Calculated properties

r2SCAN predicts that SnCuHo3S7 (P63) has a ΔH_f of -1.66 eV per atom.
r2SCAN gives SnAu11Ca (C2/m) a ΔH_f of -0.18 eV per atom.
r2SCAN gives CePtAl4Ge2 (R-3m) a ΔH_f of -0.75 eV per atom.
r2SCAN+rVV10 gives Li2SeBr6 (P-31m) a ΔH_f of -0.86 eV per atom.
r2SCAN predicts that EuCs2F5 (C2/m) has a ΔH_f of -3.46 eV per atom.
r2SCAN+U+rVV10 gives Cs2MnCl4 (P21/m) a ΔH_f of -2.03 eV per atom. Experimentally, Cs2MnCl4 (phase not stated) has a formation enthalpy of -333.8 kcal/mol (298 K, solution calorimetry).
r2SCAN gives AuRhLaSi2 (I-4m2) a ΔH_f of -0.82 eV per atom.
r2SCAN+rVV10 gives PtAg3I2Cl6 (C2/m) a ΔH_f of -0.55 eV per atom.
r2SCAN predicts that Sr2MnZn2As2O2 (I4/mmm) has a ΔH_f of -1.56 eV per atom.
r2SCAN predicts that VFrTeO6 (Imma) has a ΔH_f of -1.84 eV per atom.
r2SCAN+rVV10 predicts that C2PN3Cl4 (Cmcm) has a ΔH_f of -0.29 eV per atom.
r2SCAN predicts that Pd3NbTi4 (P4/mmm) has a ΔH_f of -0.40 eV per atom.